Computed values

* amorphous Ga-Zn oxide (Ga:Zn = 1:5), O atom (neighbours Zn at 1.95 Å (which has 3 O), Zn at 1.97 Å (4 O), Zn at 2.02 Å (4 O), Zn at 2.02 Å (4 O); 2.99 Å from the defect) at an O vacancy (charge 0; the missing O was bonded to 2 Ga and 1 Zn; nearest metals Ga at 1.5 Å, Ga at 1.5 Å, Zn at 2.1 Å, Zn at 3.0 Å and Zn at 3.4 Å): HSE06 on r2SCAN geometries (remark: such values missed their lab check; a learned potential made the glass) oxygen-17 quadrupolar coupling C_Q 2.69 MHz, quadrupole asymmetry parameter η 0.54
* a-In-Zn-O (cation ratio In:Zn = 5:1), O atom (bonded to 2 In and 1 Zn; to 3 In and 1 Zn without the defect; 3.16 Å from the defect) at interstitial H (charge -1; as H on metal; nearest metals In at 1.8 Å, Zn at 1.9 Å, In at 2.8 Å, Zn at 2.9 Å and In at 2.9 Å): HSE06 on r2SCAN geometries (remark: such values missed their lab check; a learned potential made the glass; usually not the lowest form at this charge) oxygen-17 quadrupolar coupling C_Q 3.74 MHz
* a-In-Zn-O (cation ratio In:Zn = 2:1), O atom (bonded to 2 In and 2 Zn; 3.39 Å from the defect) at interstitial H (charge +1; as a hydroxyl; nearest metals In at 2.6 Å, In at 2.7 Å, In at 3.0 Å, In at 3.1 Å and In at 3.1 Å): HSE06 on r2SCAN geometries (remark: such values missed their lab check; a learned potential made the glass; includes a lasting rearrangement of the glass; the sign means little, as η is near 1) oxygen-17 quadrupolar coupling C_Q -2.64 MHz
* amorphous In-Ga-Zn oxide (In:Ga:Zn = 10:1:1), O atom (bonded to 2 In and 1 Zn at 2.02 to 2.12 Å), defect-free, quenched sample 6: HSE06 on r2SCAN geometries (remark: such values missed their lab check; a learned potential made the glass) oxygen-17 quadrupolar coupling C_Q 2.97 MHz
* amorphous Ga-Zn oxide (Ga:Zn = 1:2), O atom (bonded to 2 Ga and 1 Zn; 3.54 Å from the defect) at interstitial H (charge -1; as a hydroxyl; nearest metals Zn at 2.4 Å, Zn at 2.6 Å, Zn at 2.6 Å, Zn at 2.6 Å and Zn at 2.7 Å): r2SCAN (remark: such values missed their lab check; a learned potential made the glass; metals trap two of the electrons, and in HSE06 such forms are almost never as stable as charge +1; includes a lasting rearrangement of the glass) oxygen-17 quadrupolar coupling C_Q 4.89 MHz, quadrupole asymmetry parameter η 0.53
* a-Ga-Zn-O (cation ratio Ga:Zn = 5:1), O atom (bonded to 2 Ga and 2 Zn; 3.95 Å from the defect) at interstitial H (charge -1; as a hydroxyl; nearest metals Ga at 2.3 Å, Zn at 2.4 Å, Ga at 2.6 Å, Ga at 3.1 Å and Zn at 3.2 Å): HSE06 on r2SCAN geometries (remark: such values missed their lab check; a learned potential made the glass; metals trap two of the electrons) oxygen-17 quadrupolar coupling C_Q -3.55 MHz
* amorphous multicomponent oxide with In, Ga and Zn cations in a mole ratio of 3:1:1, O atom (bonded to 2 In and 2 Zn; 2.65 Å from the defect) at an O vacancy holding two H (charge +2; as one H on metal and a hydroxyl; the missing O was bonded to 3 In and 1 Zn; nearest metals In at 2.1 Å, In at 2.2 Å, Zn at 2.7 Å, In at 2.7 Å and Zn at 2.9 Å): r2SCAN (remark: such values missed their lab check; a learned potential made the glass) oxygen-17 quadrupolar coupling C_Q -2.18 MHz, quadrupole asymmetry parameter η 0.81
* amorphous multicomponent oxide with In, Ga and Zn cations in a mole ratio of 1:3:2, O atom (bonded to 1 In, 1 Ga and 2 Zn; 2.62 Å from the defect) at an O vacancy holding two H (charge 0; as two H on metals; the missing O was bonded to 2 Ga and 2 Zn; nearest metals Zn at 1.9 Å, Ga at 2.0 Å, Ga at 2.1 Å, Zn at 2.4 Å and Zn at 3.4 Å): r2SCAN (remark: such values missed their lab check; a learned potential made the glass) oxygen-17 quadrupolar coupling C_Q -2.75 MHz, quadrupole asymmetry parameter η 0.40
* amorphous multicomponent oxide with In, Ga and Zn cations in a mole ratio of 2:1:2, O atom (bonded to 1 Ga and 3 Zn at 1.91 to 2.08 Å), quenched, defect-free, sample ID 7: HSE06 on r2SCAN geometries (remark: such values missed their lab check; a learned potential made the glass) oxygen-17 quadrupolar coupling C_Q -2.58 MHz
* amorphous In-Ga-Zn oxide (In:Ga:Zn = 2:3:1), O atom (bonded to 1 In and 2 Ga at 1.86 to 2.24 Å), defect-free, quenched sample 6: r2SCAN (remark: such values missed their lab check; a learned potential made the glass; the sign means little, as η is near 1) oxygen-17 quadrupolar coupling C_Q 6.32 MHz, quadrupole asymmetry parameter η 0.94
* a-Ga-Zn-O (cation ratio Ga:Zn = 1:1), O atom (bonded to 2 Ga and 1 Zn at 1.87 to 2.01 Å), quenched, defect-free, sample ID 8: HSE06 on r2SCAN geometries (remark: such values missed their lab check; a learned potential made the glass) oxygen-17 quadrupolar coupling C_Q -3.15 MHz
* amorphous form of Ga2O3, O atom (bonded to 3 Ga at 1.83 to 2.01 Å) (the lower in coupling of 2 such), quenched, defect-free, sample ID 8: r2SCAN (remark: such values missed their lab check; a learned potential made the glass) oxygen-17 quadrupolar coupling C_Q 4.65 MHz, quadrupole asymmetry parameter η 0.48
* amorphous In-Ga oxide (In:Ga = 1:2), O atom (bonded to 1 In and 2 Ga at 1.85 to 2.13 Å), defect-free, quenched sample 6: HSE06 on r2SCAN geometries (remark: such values missed their lab check; a learned potential made the glass) oxygen-17 quadrupolar coupling C_Q 5.01 MHz
* amorphous In-Ga oxide (In:Ga = 2:1), O atom (bonded to 3 In and 1 Ga at 2.06 to 2.24 Å), defect-free, quenched sample 4: r2SCAN (remark: such values missed their lab check; a learned potential made the glass) oxygen-17 quadrupolar coupling C_Q -1.88 MHz, quadrupole asymmetry parameter η 0.43
* amorphous In-Ga-Zn oxide (In:Ga:Zn = 1:2:1), O atom (bonded to 2 Ga and 2 Zn; 3.10 Å from the defect) at an O vacancy (charge 0; the missing O was bonded to 1 In and 2 Ga; nearest metals Ga at 1.6 Å, In at 1.9 Å, Ga at 2.4 Å, Zn at 2.8 Å and In at 3.6 Å): HSE06 on r2SCAN geometries (remark: such values missed their lab check; a learned potential made the glass) oxygen-17 quadrupolar coupling C_Q -1.48 MHz
* amorphous In-Ga oxide (In:Ga = 1:5), O atom (neighbours Ga at 1.81 Å (which has 4 O), Ga at 1.85 Å (4 O), In at 2.18 Å (5 O); 3.27 Å from the defect) at an O vacancy holding one H (charge +1; as H on metal; the missing O was bonded to 1 In and 2 Ga; nearest metals Ga at 1.6 Å, In at 2.3 Å, Ga at 2.7 Å, Ga at 2.9 Å and Ga at 3.2 Å): LAK on r2SCAN geometries (remark: such values missed their lab check; a learned potential made the glass; includes a lasting rearrangement of the glass) oxygen-17 quadrupolar coupling C_Q 5.69 MHz, quadrupole asymmetry parameter η 0.38